{"formula": "La2Pd5Ge", "sg": "I4mm, no. 107", "xc": "r2SCAN meta-GGA", "interband contribution to ε_2 at 0.5 eV": 37, "interband contribution to ε_2 at 0.75 eV": 45, "interband contribution to ε_2 at 1 eV": 42, "interband contribution to ε_2 at 1.25 eV": 35, "interband contribution to ε_2 at 1.5 eV": 27, "interband contribution to ε_2 at 2 eV": 18}
{"formula": "Mg2HfIn3", "sg": "Cmmm, no. 65", "xc": "r2SCAN meta-GGA", "interband contribution to ε_2 at 3 eV": 21, "interband contribution to ε_2 at 5 eV": 6.2}
{"formula": "La2Pt4InAl3", "sg": "P-4m2", "xc": "r2SCAN meta-GGA", "interband contribution to ε_2 at 3 eV": 6.5, "interband contribution to ε_2 at 5 eV": 7.0}
{"formula": "Y6PdAs2Se3", "sg": "C2/m, no. 12", "xc": "r2SCAN meta-GGA", "interband contribution to ε_2 at 3 eV": 6.2, "interband contribution to ε_2 at 5 eV": 7.8}
{"formula": "LaZrNi2", "sg": "P4/mmm, no. 123", "xc": "r2SCAN meta-GGA", "interband contribution to ε_2 at 3 eV": 13, "interband contribution to ε_2 at 5 eV": 9.4}
{"formula": "Pt3Au", "sg": "Pm-3m, no. 221", "xc": "r2SCAN meta-GGA", "interband contribution to ε_2 at 0.5 eV": 109, "interband contribution to ε_2 at 0.75 eV": 61, "interband contribution to ε_2 at 1 eV": 39, "interband contribution to ε_2 at 1.25 eV": 32, "interband contribution to ε_2 at 1.5 eV": 25, "interband contribution to ε_2 at 2 eV": 18}
{"formula": "Y5Ag4Au", "sg": "P4/mmm, no. 123", "xc": "r2SCAN meta-GGA", "interband contribution to ε_2 at 3 eV": 5.4, "interband contribution to ε_2 at 5 eV": 5.1}
{"formula": "Zr4N3S", "sg": "P63/mmc", "xc": "r2SCAN meta-GGA", "interband contribution to ε_2 at 3 eV": 3.7, "interband contribution to ε_2 at 5 eV": 5.3}
{"formula": "LaAgZn3", "sg": "P6_3/mmc, no. 194", "xc": "r2SCAN meta-GGA", "interband contribution to ε_2 at 0.5 eV": 81, "interband contribution to ε_2 at 0.75 eV": 63, "interband contribution to ε_2 at 1 eV": 41, "interband contribution to ε_2 at 1.25 eV": 37, "interband contribution to ε_2 at 1.5 eV": 25, "interband contribution to ε_2 at 2 eV": 17}
{"formula": "Ca2Rh2In3", "sg": "C2/m, no. 12", "xc": "r2SCAN meta-GGA", "interband contribution to ε_2 at 0.5 eV": 53, "interband contribution to ε_2 at 0.75 eV": 40, "interband contribution to ε_2 at 1 eV": 33, "interband contribution to ε_2 at 1.25 eV": 25, "interband contribution to ε_2 at 1.5 eV": 17, "interband contribution to ε_2 at 2 eV": 16}
{"formula": "Ba2Ag3InGa4", "sg": "P-4m2", "xc": "r2SCAN meta-GGA", "interband contribution to ε_2 at 3 eV": 9.4, "interband contribution to ε_2 at 5 eV": 5.1}
{"formula": "Au2AgAl", "sg": "I4/mmm, no. 139", "xc": "r2SCAN meta-GGA", "interband contribution to ε_2 at 0.5 eV": 15, "interband contribution to ε_2 at 0.75 eV": 17, "interband contribution to ε_2 at 1 eV": 9.9, "interband contribution to ε_2 at 1.25 eV": 5.7, "interband contribution to ε_2 at 1.5 eV": 4.9, "interband contribution to ε_2 at 2 eV": 11}
{"formula": "TiTaSe", "sg": "P4/nmm, no. 129", "xc": "r2SCAN+rVV10", "interband contribution to ε_2 at 3 eV": 14, "interband contribution to ε_2 at 5 eV": 10}
{"formula": "La2PdAg2", "sg": "Amm2", "xc": "r2SCAN meta-GGA", "interband contribution to ε_2 at 3 eV": 11, "interband contribution to ε_2 at 5 eV": 5.8}
{"formula": "Zr5Ga", "sg": "P-62m, no. 189", "xc": "r2SCAN meta-GGA", "interband contribution to ε_2 at 3 eV": 17, "interband contribution to ε_2 at 5 eV": 8.8}
{"formula": "Y3Cu2Al4", "sg": "C2/m", "xc": "r2SCAN meta-GGA", "interband contribution to ε_2 at 3 eV": 12, "interband contribution to ε_2 at 5 eV": 8.2}